- YScIn4Al2N8 [Fmm2]: SevenNet-0 (machine-learned potential) (remark: doubtful: the cell and its end members may not have kept one structure) excess enthalpy over a mechanical mixture of Pmm2 ScIn2AlN4 and Pmm2 YIn2AlN4 1.977 meV per atom